Task: estimate the r²SCAN result for Pd at the Cu Σ3 (112)[1-10] symmetric tilt GB (fcc) (solute on the roomiest Cu site, 0.63 nm² of boundary per solute atom) (remark: this method missed its lab check).
Answer: segregation energy ΔE_seg from a bulk Cu substitutional site (negative if bound) -0.14 eV